DFT results

Task: estimate the r²SCAN result for S diffusion along the Cu(111)/Ru(0001) coincidence interface (near-coincidence match 13:12, rotated through 16.1°, Ru layer strained in plane by -2.7% and -2.7%) (remark: this method missed its lab check; an idealized interface).
Answer: energy of the substitutional S above the most stable state of S there 0.00 eV, energy of the pair of substitutional S and a vacancy on Cu sites above the most stable state of S there 0.12 eV and energy of the S interstitial or interstitialcy above the most stable state of S there 0.58 eV

Task: estimate the GGA-PBEsol result for S migration in bulk Ir (remark: the same calculation in r2SCAN missed its lab check).
Answer: energy of the substitutional S above the most stable state of S there 0.00 eV and energy of the pair of substitutional S and a vacancy on Ir sites above the most stable state of S there 1.05 eV